Calculations on Mg at the Σ3 (110) twist grain boundary in bcc Mo (one solute atom per 0.84 nm²) with PBEsol (remark: the same calculation in r2SCAN missed its lab check) yield a lowest segregation energy, referenced to a substitutional site in bulk Mo (negative values favour segregation) of 0.07 eV.